DFT results

Task: estimate the LDA result for aluminum nitride (AlN) (F-43m, cubic).
Answer: energy relative to the wurtzite structure 22.18 meV/atom

Task: estimate the rSCAN result for zinc-blende indium nitride.
Answer: energy relative to the wurtzite structure 13.04 meV/atom

Q: What does r2SCAN give for zinc-blende cadmium telluride?
A: The energy relative to the wurtzite structure is -3.07 meV/atom.

Q: What does LDA give for cubic gallium nitride?
A: The energy relative to the wurtzite structure is 7.62 meV/atom.

Q: What does LDA give for rock-salt cadmium sulfide (remark: doubtful: it includes the strain energy of another functional's geometry)?
A: The energy relative to the wurtzite structure is 67.88 meV/atom.

Task: estimate the LDA result for BN (F-43m).
Answer: energy relative to the wurtzite structure -17.97 meV/atom

Q: What does PBE give for BCT-zinc oxide?
A: The energy relative to the wurtzite structure is 23.07 meV/atom.

Q: What does PBE give for zinc-blende aluminum phosphide (F-43m, cubic)?
A: The energy relative to the wurtzite structure is -4.14 meV/atom.

Task: estimate the AM05 result for 6H-zinc selenide (started as P63mc) (remark: doubtful: it includes the strain energy of another functional's geometry).
Answer: energy relative to the wurtzite structure -1.91 meV/atom

Task: estimate the PET-OMAD-S (machine-learned potential) result for WC-type niobium nitride.
Answer: energy relative to the wurtzite structure -471.3 meV/atom

Task: estimate the r2SCAN+rVV10 result for BP (P-6m2) (started as P-6m2).
Answer: energy relative to the wurtzite structure 410.1 meV/atom

Q: What does LDA give for zinc-blende Si0.5Ge0.5?
A: The energy relative to the wurtzite structure is -11.93 meV/atom.

Q: What does PET-MAD-S 1.6 (machine-learned potential) give for wurtzite CdSe (P63mc) (started as Cmc21)?
A: The energy relative to the wurtzite structure is -0.74 meV/atom.